NaCl-type CsF, at 3 GPa / r2SCAN meta-GGA / hole conductivity effective mass (directional harmonic mean): 1.651 m₀